| crystal | symmetry | functional | remark | result |
|---|---|---|---|---|
| Na2TeF6 | No. 162 | r2SCAN | - | distance to the next valence band 2.61 eV |
| SrY2Ag3 | No. 123 | r2SCAN | - | resistivity times mean free path along worst axis 21.3 ×10⁻¹⁶ Ω m² |
| YScCo2Al | No. 44 | r2SCAN | - | log moment slope with log volume 3.44; hydrostatic bulk modulus 91.1 GPa |
| CaAgRuF6 | No. 102 | r2SCAN | - | energy above hull 70 meV/atom; cohesive energy 4.30 eV/atom; density 4.44 g/cm³ |
| CrPt2Cu | No. 139 | r2SCAN | - | resistivity times mean free path along worst axis 43.6 ×10⁻¹⁶ Ω m² |
| Ba2Cu2FeF12 | No. 2 | r2SCAN+U | - | mean Bader basin volume (Ba) 23.3 Å³; mean Bader basin volume (Cu) 7.7 Å³; mean Bader basin volume (Fe) 7.1 Å³; mean Bader basin volume (F) 13.1 Å³ |
| La2YAlO | P4/mmm | r2SCAN | - | states at the Fermi level 0.69 per eV per atom |
| Au3Bi2Sb | Cmcm | r2SCAN+rVV10 | - | interband ε2 (3 eV) 17; interband ε2 (5 eV) 5.5 |
| Ag2F3 | No. 15 | r2SCAN shifted to the HSE06 gap | - | refractive index at 589 nm (along b) 2.34; refractive index at 589 nm (at 23° from c) 2.57; refractive index at 589 nm (at 56° from a) 3.26 |
| Ba2ScGeS5 | No. 36 | r2SCAN+rVV10 | - | field gradient Vzz (Sc) 3.02 ×10²¹ V/m²; field gradient's asymmetry (Sc) 0.95; quadrupole coupling size (Sc) 16.1 MHz; highest NQR line (Sc) 3.11 MHz; field gradient Vzz (Ge) -8.07 ×10²¹ V/m²; field gradient's asymmetry (Ge) 0.65 |
| LaYMo2Si2C | Cm | r2SCAN | metallic, and in good metals electrons carry most of the heat | bulk over shear modulus 1.94; longitudinal sound speed 5.97 km/s; transverse sound speed 3.30 km/s; mean sound speed 3.67 km/s; Debye temperature 413 K; minimum lattice thermal conductivity 1.0 W/(m K) |
| GdNiSb | No. 216 | r2SCAN | - | largest spin moment within a sphere 7.04 μB |